First-principles data

Crystal & Case & Theory & Remark & Harmonic wavenumber (intensity-weighted mean) [cm-1] \\
\hline
α-cristobalite SiO2(101) with 4.9 single silanols per nm² & band of the bend of OH bonded to Si (mixed with the motion of the slab's own bonds; 2 modes per cell) at the reacting site after the step O-MoCl4* + BEt3 → O-MoEtCl3* + BEt2Cl (earlier: MoCl5 binds at O-H and loses Cl as HCl), 1.6 nm² cell & r²SCAN+rVV10 & such values missed their lab check in r2SCAN+rVV10; the product may have lower forms; less sure, as it couples to atoms that were held & 849 \\